Computed values

Within r²SCAN, 10^18 cm⁻³ Al-doped GeO₂ from growth at 1100 °C and anion share 0.3 is found to have a Fermi level at 300 K of 0.119 eV, a log10 of the compensating charge per cm³ of 16.36, a log10 of the solubility per cm³ of 19.04 and a supersaturation of -0.505 eV.